Calculated properties

Calculations on the point defect As_Al in Al₇InN₈ (Cm, no. 8) (ordered compound, not a random alloy, Wyckoff site 2a, 4 × N at d_avg = 1.91 Å, Δμi = 0 for every element i (relative to the pure element)) with rev-vdW-DF2 with HSE06 band edges (remark: not checked against measurements) yield a formation energy with the Fermi level at midgap of 5.02 eV and a lowest-formation-energy charge state at midgap of 2 e.
With r2SCAN+rVV10, we obtain for layered hexagonal (held flat) AlN with compensating vacancies on 4.17% of the cation sites and compensating vacancies on 4.17% of the N sites (Al₄₆N₄₆ periodic cell, no epitaxial constraint, relaxed lattice) an effective coordination number of Al of 4.5, a mean bond length around Al of 1.931 angstrom, an effective coordination number of N of 4.5 and a mean bond length around N of 1.932 angstrom.
Calculations on one Kr atom in hydrogenated amorphous carbon (a-C:H) with 36% H (modelled as C96H54) (at one cell's lowest site, centred 2.38 Å from the nearest atom of the undisturbed glass, closest contact Kr to H 2.60 Å) with PBE0-D3(BJ) on r2SCAN+rVV10 geometries (remark: not checked against measurements; the glass is a bond-switching model) yield an incorporation energy relative to the isolated gas species (negative if bound) of 0.14 eV.
Calculations on interstitial N diffusion in W (wolfram) (Im3̄m, no. 229) (at 1 bar N₂, assuming a dilute solution and no compound formation) with r2SCAN+rVV10 + harmonic transition-state theory on rescaled r2SCAN geometries and vibrations (remark: the same calculation in r2SCAN missed its lab check on diffusivities) yield a common logarithm of the permeability coefficient in atoms per metre per second at 100 °C of -12.7, a common logarithm of the permeability coefficient in atoms per metre per second at 400 °C of 1.0 and a common logarithm of the permeability coefficient in atoms per metre per second at 800 °C of 7.4.
With LDA, we obtain for defective SrTiO₃ in the perovskite structure with 1 O vacancy and 1 Ti-site Mg per 8 f.u. (lowest in energy of the configurations tested, no applied stress, space group Pm, referred to pseudocubic axes a ≤ b ≤ c) (remark: the same calculation in PBEsol on the r2SCAN+rVV10 structure missed its lab check) an electronic contribution to the permittivity along a of 5.70, an optical dielectric constant along the b axis of 5.69 and an optical permittivity ε∞ along c of 5.73.
With r2SCAN+rVV10, we obtain for antipolar orthorhombic (Pbca) ZrO2 with Ce on 6.25% of the cation sites (clamped to the polar phase's (001) plane at -1% biaxial strain, in its own lowest orientation, one quasi-random Zr30Ce2O64 cell) (remark: not checked against measurements) a shortest pseudocubic lattice parameter of 5.037 angstrom, a pseudocubic lattice parameter bpc, with apc ≤ bpc ≤ cpc of 5.134 angstrom and a pseudocubic long-axis length of 5.236 angstrom.
Calculations on TiO₂:Ga,Cl (rutile, 1 Ga_Ti + 1 Cl_O in 8 f.u.) (stress-free monoclinic cell (Cm), most stable ordering examined, axes of the rutile prototype with a ≤ b, constant-strain values for one domain at 0 K) with LDA (remark: the same calculation in r2SCAN+rVV10 missed its lab check; a very soft mode makes the permittivity uncertain along one axis; the cell is polar, so this may be a frozen ferroelectric's response; undoped rutile TiO2 comes out much too soft) yield an orientationally averaged static dielectric constant of 106, a static dielectric constant ε0 in the a direction of 109, a static dielectric tensor component εbb of 109 and a static permittivity εc of 99.5.
With HSE06-D3(BJ)//r2SCAN+rVV10, we obtain for the reaction O-SiMe2(NMe2)* + N2O → O-SiMe(NMe2)(OMe)* + N2 (oxidant's insertion; following O-H* + SiMe2(NMe2)2 → O-SiMe2(NMe2)* + HNMe2; the grafted Si is bonded to one O of the surface) on low-cristobalite SiO₂(101) with 4.9 single silanol groups per square nanometre (in-plane supercell area 1.63 nm²) (remark: not checked against measurements) an activation energy from the adsorbed state of 2.94 eV, a ΔETS with reactants at infinite separation as reference of 2.66 eV, a reverse activation energy from the adsorbed products of 5.83 eV and an overall barrier height, largest energy difference between any state and a later, higher one, counting desorption of 2.94 eV.
Calculations on interstitial Mo in alpha-AlF3 (R-3c) (in the growth that favours it most, with chemical potentials relative to the elements of 0 eV for Mo) with r2SCAN with HSE06 band edges (remark: a lower state may be missing; an unsure finite-size correction; not checked against measurements) yield a formation energy in the +4 charge state with the Fermi level at the valence band maximum of -9.65 eV, a formation energy in the +3 charge state with the Fermi level at the valence band maximum of -8.78 eV, a formation energy in the +2 charge state with the Fermi level at the valence band maximum of -4.54 eV, a formation energy in the -3 charge state with the Fermi level at the valence band maximum of 38.73 eV and a formation energy with the Fermi level at midgap of 5.98 eV.
Calculations on RuO4 adsorbed on amorphous Si₃N₄ with 4.3 NH₂ and 4.3 NH per 100 Å² of surface (supercell area 1.16 nm², p_gas = 10 Pa) with transition-state theory on HSE06-D3(BJ)//r2SCAN+rVV10 (remark: not checked against measurements; an electron probably moves on adsorption; its electronic state is in doubt; one patch of a glass that a learned potential made; the slab has a lower form) yield a log10 of the equilibrium fractional coverage by the intact molecule at 250 °C, ignoring reactions of -7.1.
With HSE06-D3(BJ)//r2SCAN+rVV10, we obtain for the reaction O-H* + HfCl4 → O-HfCl3* + HCl at a full inhibitor layer of ethanol (bound by EtOH + OH* → C2H5O* + H2O; 4.5 per nm²), less one molecule per cell, on hydroxylated m-ZrO₂(1̄11) with 4.5 bridging OH/nm² (in-plane cell area 1.33 nm²) (remark: not checked against measurements; from a constrained structure, not a true saddle; the true top may be higher) a ΔE‡ relative to the separated reactants of -2.67 eV, an activation barrier from the adsorbed state of 0.54 eV and a transition-state destabilization by the inhibitor (positive if raised), inhibited minus uninhibited surface at their respective best sites of 0.14 eV.
Calculations on the gas-phase ion-pair formation e⁻ + Nb(SH) → Nb⁺ + SH⁻ + e⁻ with B2GP-PLYP-D3(BJ)//ωB97X-D3(BJ) (remark: not checked against measurements; an atom's spin-orbit lowering may be too small) yield a thermochemical threshold Eth(0 K) of 8.12 eV.
With HSE06 ΔSCF, we obtain for a Si atom (bonded to 3 O at 1.61 to 1.63 Å and 1 Se at 2.22 Å; bonded to the added Se; 1.7 Å into the amorphous SiO2 from the interface) at an N dangling bond (backed by two Si) with Se in place of the N (charge 0; 2.1 Å into the amorphous SiO2 from the interface) in a stack of nitrided SiO₂ layer on (001)-oriented Si (remark: atoms' shifts narrowly missed their lab check; one small model of the interface; the frozen core made Si's shifts 12% too large in test molecules; includes this model's interface dipole) a binding-energy shift of the Si 2p photoemission line from its mean position in the defect-free Si interior of 3.35 eV.
Calculations on the reaction Si-N + H2 → Si-H + H-N of one molecule with one Si-N bond in a-SiOCN (11 at.% H, Si₄₀O₄₀N₁₈C₁₀H₁₄ supercell) (for one 1.73 Å Si–N bond chosen for a low-energy transition state, attacked Si bonded to 2 O, 1 N and 1 C, leaving N bonded to 3 Si at 107° and 135° to that bond) with r2SCAN+rVV10 (remark: this method missed its lab check on reaction energies; the glass is a bond-switching model; the attacked bond doesn't fully break) yield a net reaction energy E_rxn (reference: molecule in vacuum and empty glass matrix, negative values favorable) of 1.47 eV.
With r2SCAN ΔSCF on r2SCAN+rVV10 geometries, we obtain for an N atom (bonded to 2 C and Zr; accepting an H bond from O; one of 3 alike) of intact adsorbed Zr(NMe2)4 on a-InGaZnO₄ functionalized with OH at 6.9 groups/nm² (adsorbate coverage of 0.86 per nm²) (remark: not checked against measurements; one small patch, and a learned potential made the glass; the surface is metastable, as it has a lower form; at best metastable, as a reacted form is lower) a ΔBE(N 1s) relative to N bound to 2 C and Zr in Zr(NMe2)4(g) of -0.19 eV, a N 1s core-level shift in the initial-state approximation, referenced to N with 2 C and one Zr as bonded neighbors in gaseous Zr[N(CH3)2]4 of 0.76 eV and a final-state (screening) part of the N 1s shift (relative to N bonded to 2 C and Zr in gaseous Zr(NMe2)4) of -0.95 eV.
With r2SCAN, we obtain for Ti on Si's site next to a vacancy of C in 4H-SiC (P63mc) (on the hexagonal site of C and the quasi-cubic site of Si, net spin 1 μB at charge +1 and 0 μB at charge 0) (remark: the spin is unsure; a lower electronic state was found; such energies were too low in their lab check) an Eem for electron capture at q = +1 (vertical, if radiative) of 1.18 eV, a vertical optical ionization energy, electron to the conduction band, initial charge state 0 of 2.01 eV, an Eem for hole capture at q = 0 (vertical, if radiative) of 0.59 eV and a vertical photoionisation energy for hole release from charge state +1 of 1.42 eV.